First-principles data

Q: What does r²SCAN-D4//ωB97X-D3(BJ) give for gaseous MnH2 (name: manganese dihydride)?
A: The electron affinity (adiabatic) is 0.52 eV.

Task: estimate the r²SCAN with semicore states result for an O atom (bonded to 2 In and 1 Ga at 1.82 to 2.14 Å) in amorphous InGaO_x (In/Ga = 2/1) (defect-free, quenched sample 5) (remark: such values missed their lab check; a learned potential made the glass).
Answer: NQCC C_Q for ¹⁷O 4.95 MHz

Task: estimate the ωB97M-V/SMD//B3LYP-D4 result for aqueous H2O2/HF oxidation of the edge Si(OH)2-Si bond on an H-terminated Si10 cage representing Si(100) (3 further explicit waters, etchant at 1 mol/L, its parts already together, multistep oxidation) (remark: this method missed its lab check; in ωB97M-V/SMD it lies below a neighboring minimum, so is no barrier from that side).
Answer: G(TS1) − G(separated reactants) for Si–O bond formation with H transfer at 25 °C 62.0 kJ mol⁻¹

Q: What does ωB97M-V with measured sublimation enthalpies give for the reaction NiCp2(g) + 43/2 O3(g) → Ni(s) + 10 CO2(g) + 7/2 H2(g) + 43/2 O2(g) + 3/2 H2O(g) (remark: this method missed its lab check)?
A: The enthalpy of reaction at 298 K is -87.65 eV.

Task: estimate the RPBE//r²SCAN+rVV10 result for the ligand transfer F* + Si(CH3)4 → CH3* + SiF(CH3)3, which hands CH3 to a top Ga atom (originally bonded to 3 N and 3 F) on GaN(0001) with 3 F per 4 outermost Ga atoms (1.40 nm² cell) (remark: not checked against measurements; other bonds change too; the polar slab has an unscreened field).
Answer: overall reaction energy, separated reactants to separated products -0.64 eV and energy to desorb the gaseous product -0.43 eV

Task: estimate the r²SCAN+rVV10 result for the etch step *Ga + *AsH2 + HCl(g) → *Ga-Cl + AsH3(g) (HCl turning AsH2 into AsH3; once the site has reacted with 2 HCl) on bare (110) surface of GaAs (1.35 nm² cell) (remark: not checked against measurements; a better way to the gas may need less; a lower path may exist).
Answer: overall activation energy (maximum energy rise from any state to any later state, desorption included) 1.19 eV

Task: estimate the DFT-r2SCAN result for Bi at the Cu(111)/N-terminated wurtzite AlN(000-1) coincidence interface (one solute atom per 0.72 nm², matched at 13:9 surface cells, rotated by 13.9°, AlN strained by -2.2% and -2.2%) (remark: not checked against measurements; an idealized interface, with no sites tried inside the AlN; the cell's two interfaces act on each other across the thin layer; may depend strongly on the coverage).
Answer: solute binding energy at the most stable site relative to a substitutional site in bulk Cu, negative if bound -1.77 eV

Task: estimate the rev-vdW-DF2//r²SCAN+rVV10 result for the reaction 1/2 H2(g) → H(surface) on NbN(100) surface carrying 2.6 adsorbed hydrogen atoms per nm², with no adsorbates beforehand (0.78 nm² cell) (remark: not checked against measurements).
Answer: average reaction energy from zero to this coverage 0.06 eV and coverage-averaged reaction energy, 1.3 nm⁻² → this coverage 0.08 eV